Simulation summary

Q: What does DFT-r2SCAN give for Ta2Nb2Mn3Fe (Pmm2) (2 + 2 superlattice) (remark: doubtful: it includes the strain energy of another functional's geometry)?
A: The ΔHf is -0.02 eV/atom.

Q: What does DFT (LDA) give for L12 CrPt3 (#221)?
A: The ΔHf is -0.19 eV/atom.

Q: What does RPA@r2SCAN give for Rh2AlIn (#225) (1/1 SL)?
A: The ΔHf is -0.71 eV/atom.

Task: estimate the PET-OMat-S (machine-learned potential) result for Tl2Ag2SeS (#99) (1/1 SL).
Answer: ΔHf -0.24 eV/atom

Q: What does DFT-r2SCAN give for Ir2SiGeP2 (Pm) (2 + 2 superlattice)?
A: The ΔHf is -0.59 eV/atom.

Task: estimate the vdW-DF result for ZrRu2Ge2 (#139) (remark: doubtful: it includes the strain energy of another functional's geometry).
Answer: ΔHf -0.24 eV/atom

Q: What does SevenNet-l3i5 (machine-learned potential) give for Yb2PdPtSb2 (#31) (2/2 SL)?
A: The ΔHf is -0.94 eV/atom.

Q: What does SOGGA11 give for Zr2Sc2Co3Ga (#99) (2/2 SL)?
A: The ΔHf is -0.42 eV/atom.

Task: estimate the WC result for Hf2ZnN (#166) (remark: doubtful: it includes the strain energy of another functional's geometry).
Answer: ΔHf -1.14 eV/atom

Q: What does RPA@r2SCAN give for AuAlS2 (#156)?
A: The ΔHf is -0.79 eV/atom.

Q: What does DFT-r2SCAN give for Mg2SiGeO6 (#38) (2/2 SL)?
A: The ΔHf is -2.56 eV/atom.

Task: estimate the DFT-PBEsol result for Ag2SnAs2 (#164).
Answer: ΔHf 0.08 eV/atom